- LiAuO (Fddd): DFT-PBE E_f -0.9 eV/atom